First-principles data

r²SCAN+rVV10 run on hydrogenated amorphous carbon with 36 atomic percent hydrogen (simulated as C96H54), one Ne atom, bottleneck site of one cell, centred 1.43 Å from the nearest atom of the original gas-free glass, encircled by 26 C ring atoms, nearest contact neon to hydrogen at 1.92 Å (remark: not checked against measurements; the glass is a bond-switching model) finished: overall permeation barrier along the optimal minimum-energy path (MEP) through the glass, referenced to the isolated gas species = 0.95 eV, diffusion barrier (highest point on the lowest-barrier path through the glass, relative to the lowest-energy site) = 1.09 eV, ZPE correction to the permeation barrier = 0.04 eV
harmonic transition-state theory on optB88-vdW//rev-vdW-DF2 run on the reaction Ru(C6H6)* + O* → Ru* + cyclo[CH(O)CHCHCHCHCH]* on Ru(10-11) (remark: the same calculation in rev-vdW-DF2 missed its lab check on barriers; the saddle is only one stage's, and another may be higher; DFT didn't follow the whole path) finished: common logarithm of the rate constant of the forward reaction in s⁻¹ per site, at 200 °C and unit coverages = -10.0, common logarithm of the rate constant of the forward reaction in s⁻¹ per site, at 300 °C and unit coverages = -5.9, common logarithm of the rate constant of the forward reaction in s⁻¹ per site, at 400 °C and unit coverages = -3.0, log10 of the backward rate constant in site⁻¹ s⁻¹ at 300 °C and unit coverages = 1.0
r2SCAN run on missing N atom near the interface of a Si3N4 film on Si(001), 0.3 Å into the amorphous Si3N4 from interface 1, total charge +1, reaction: among the atoms of the N vacancy + H2, a step that breaks H-H and forms Si-H, Si-N and Si-H (remark: one path at one site in one model; not checked against measurements) finished: energy of the final state relative to the initial state = -2.21 eV
optB86b-vdW run on parallel bilayer of WS2 on MoS2 in AbA AbA stacking, stacking listed bottom to top, anions in uppercase, layers strained to a common in-plane lattice constant (remark: not checked against measurements; sensitive to the choice of valence shells) finished: energy relative to AbA BcB stacking = 66.86 meV per unit cell, vertical separation between the closest atomic planes of neighboring layers = 3.645 Å
rev-vdW-DF2 run on the reaction cyclo[CH2CHCHCHCHCH]* → C6H6* + H* on Al-terminated Al3Ti(110) finished: stretched C-H bond length in the TS geometry (bond breaking) = 1.55 Å, modulus of the imaginary harmonic frequency of the transition structure on a rigid slab = 973 cm⁻¹, Bader charge on the adsorbate in the transition state (net) = -0.65 e, ZPE correction to Ea,fwd = -0.20 eV
HSE06 on r²SCAN geometries run on a-InGaO (In:Ga = 1:5), O atom (bonded to 1 In and 3 Ga; 2.59 Å from the defect) at interstitial H (charge -1; as H on metal; nearest metals Ga at 1.7 Å, In at 2.0 Å, Ga at 3.1 Å, Ga at 3.2 Å and Ga at 3.2 Å) (remark: such values missed their lab check; a learned potential made the glass; usually not the lowest form at this charge; includes a lasting rearrangement of the glass; the sign means little, as η is near 1) finished: C_Q(¹⁷O) = 1.67 MHz
CCSD(T) with measured sublimation enthalpies and rev-vdW-DF2's formation energy of the solid run on reaction 3 IrH(PF3)4(g) + 5 SiH4(g) → Ir3Si5(s) + 12 PF3(g) + 23/2 H2(g) finished: enthalpy change of the reaction at 298 K = 1.47 eV
HSE06 run on β-Ga2O3, complex formed by a gallium monovacancy and a germanium dopant on a gallium site (V_Ga–Ge_Ga), charge -1, spin 1/2, on the Ga site with 4 O at a mean 1.84 Å and the Ga site with 4 O at a mean 1.84 Å, about Cs symmetry, nucleus: O with 3 Ga at 1.84 to 1.96 Å, 2.47 Å from the atom with the most spin (remark: this charge is never the stable one) finished: p contribution to the site's PAW-sphere spin magnetisation = 0.041 electrons
r²SCAN+rVV10 run on bare monoclinic HfO2(-111), ligand transfer O* + BBr3 → O-BBr2* + Br*, which hands Br to a top Hf atom (originally bonded to 6 O), 1.31 nm² cell finished: equilibrium length of the newly formed Br-Hf bond in the optimized product structure = 3.07 Å, equilibrium length of the newly formed B-O bond in the optimized product structure = 1.32 Å
binary-encounter-Bethe (BEB) theory on Hartree-Fock orbitals with an ωB97M-V threshold run on gaseous CrBr4, name: chromium tetrabromide (remark: not checked against measurements; its ionization threshold is unsure; Hartree-Fock's electronic state may differ from DFT's) finished: Maxwellian electron-impact ionization rate coefficient at Te = 2 eV = 4.3e-16 m³/s, Maxwellian electron-impact ionization rate coefficient at Te = 3 eV = 3.9e-15 m³/s, Maxwellian electron-impact ionization rate coefficient at Te = 5 eV = 2.6e-14 m³/s, Maxwellian electron-impact ionization rate coefficient at Te = 10 eV = 1.3e-13 m³/s
rev-vdW-DF2 run on reaction Rh(C2H4)2(Cp)* → Rh(cyclo[CCHCHCHCH])(C2H4)2* + H* on Rh(111) precovered with 1.9 (Cp) per nm², A = 1.57 nm² (remark: this method missed its lab check on clean surfaces' barriers; any barrier to entering the layer is left out) finished: transition-state level on the energy profile, with the gas-phase reactant as zero = -0.57 eV
r²SCAN+rVV10 run on EtSH adsorbed on bare β-Mo2N(001), not dissociated, surface concentration 0.69E14 cm-2 (remark: the surface is metastable, as it has a lower form; at best metastable, as a reacted form is lower in r2SCAN+rVV10) finished: shortest S(adsorbate)-Mo(surface) bond length = 2.52 Å, maximum change in S–C bond length upon adsorption = 0.021 Å, maximum change in C–H bond length upon adsorption = 0.017 Å
r2SCAN run on WSi2 (space group I4/mmm), C11b structure, (011)[100] shear, all other stress components relaxed (remark: past the first instability in r2SCAN) finished: d_min(W–Si) at peak stress (neighbor pairs of the unstrained lattice) = 2.48 Å, maximum W–Si bond length at peak stress (bonds as defined in the unstrained crystal) = 2.96 Å, minimum Si–Si distance at maximum stress among atoms that are neighbors in the unstrained crystal = 2.46 Å, max. Si-Si interatomic distance at max. stress (zero-strain neighbor list) = 2.86 Å
HSE06 on r²SCAN geometries run on a-GaZnO (Ga:Zn = 5:1), Ga atom (bonded to 4 O at 1.82 to 1.90 Å), undefected host, quenched structure no. 2 (remark: such values missed their lab check; a learned potential made the glass) finished: ⁷¹Ga NMR quadrupolar coupling parameter C_Q = -24.1 MHz
HSE06 + Boltzmann transport with a constant mean free path run on BaOs2P2 (space group I4/mmm), cell and coordinates from the r²SCAN meta-GGA (remark: not checked against measurements) finished: relative resistivity change in a transverse magnetic field (orbital effect, averaged over three axes, B times mean free path of 100 T nm) = 0.50 %, relative resistivity change in a transverse magnetic field (orbital effect, averaged over three axes, B times mean free path of 1000 T nm) = 28 %, longitudinal orbital magnetoresistance Δρ/ρ at Bℓ = 100 T nm, averaged over three axes = 0.17 %, longitudinal orbital magnetoresistance Δρ/ρ at Bℓ = 1000 T nm, averaged over three axes = 4.8 %
r²SCAN + Boltzmann transport run on fcc Ir(100) roughened by a compact island of about half a monolayer of its own atoms, surface cell area 118 Å² (remark: this method missed its lab check) finished: surface diffuseness 1 − p (0 = fully specular) = 0.789, Δρ·d per surface, thick-film limit = 5.85 μΩ cm nm
HSE06 on r²SCAN+rVV10 geometries run on layered hexagonal AlN (layers constrained to be planar) co-doped with 8.33% Mg on the cation sublattice and 8.33% O on the anion sublattice, σ = 0, single SQS configuration, Al44Mg4N44O4 (remark: not checked against measurements) finished: energy referenced to the wurtzite polymorph = 179.3 meV per formula unit
PBEsol on HSE06 geometries run on GaN, complex formed by a gallium monovacancy and a boron dopant on a gallium site (V_Ga–B_Ga), charge 0, spin 3/2, about C1 symmetry, nucleus: Ga with 4 N at 1.92 to 2.00 Å, 2.0 Å from the atom with the most spin finished: ⁶⁹Ga quadrupole coupling constant = 12.2 MHz, spin-up minus spin-down electron count in the atom's Voronoi cell = -0.001 electrons
HSE06 on r²SCAN geometries run on a-GaZnO (Ga:Zn = 1:5), interstitial H (charge 0; as H on metal; nearest metals Zn at 1.7 Å, Zn at 1.8 Å, Zn at 3.1 Å, Zn at 3.3 Å and Ga at 3.3 Å) (remark: not checked against measurements; a learned potential made the glass; the structure isn't a minimum in HSE06; this form is never the stable one in HSE06) finished: rms width of the whole ESR spectrum from In, Ga and H hyperfine coupling = 8.2 mT, rms width of the whole ESR spectrum from In, Ga and H hyperfine coupling with the dominant nucleus omitted = 0.5 mT, spin participation ratio (as a fraction of a cell of about 150 atoms) = 0.055
RPBE//r²SCAN+rVV10 run on amorphous Si3N4 with NH2 and NH (rearranged, 0.9 HF adsorbed per nm²), reaction HF(g) → HF(surface, split or whole), cell area 1.16 nm² (remark: not checked against measurements; a rebuilt layer, which a real surface needn't reach; its edge-sharing tetrahedra may be unusually reactive; one patch of a glass that a learned potential made) finished: integral reaction energy at this coverage, averaged from zero coverage = -2.37 eV
rev-vdW-DF2//r²SCAN+rVV10 run on In2O3 (bixbyite), (111) surface, no adsorbates, reaction In* + iPrOH(g) → In(OiPr)* + H* (on O) at a top In atom (originally bonded to 5 O), cell area 1.78 nm² (remark: not checked against measurements; a state may be metastable) finished: ligand uptake energy (negative = exothermic) = -0.58 eV
transition-state theory on r²SCAN+rVV10 run on bare TiN(100), bis(ethylcyclopentadienyl)ruthenium adsorbed on a full inhibitor layer of trimethoxy(propyl)silane (bound by Si(nPr)(OMe)3 → SiC5H13O2* + CH3O*; 1.7 per nm²), 1.78 nm² cell, gas at 10 Pa (remark: not checked against measurements; its electronic state is in doubt; with estimated vibrations) finished: log10 of the equilibrium fractional coverage by the intact molecule at 250 °C, ignoring reactions = -8.6
PBEsol run on sulfur atom replacing aluminum at the Σ3 [1-10](112) symmetric tilt grain boundary in NiAl of CsCl type, 1 solute atom per 0.80 nm² (remark: not checked against measurements) finished: energy of the solute at its most stable segregation site minus that on a substitutional site in bulk NiAl = -0.75 eV
scalar-relativistic PBE0 run on an isolated pair of neutral C and Au atoms, lowest electronic state found, head-on collision, by centre-of-mass energy (remark: not checked against measurements) finished: classical turning point at 1 eV = 1.438 Å, classical turning point at 3 eV = 1.377 Å, classical turning point at 10 eV = 1.248 Å, classical turning point at 30 eV = 1.074 Å, classical turning point at 100 eV = 0.855 Å, classical turning point at 300 eV = 0.658 Å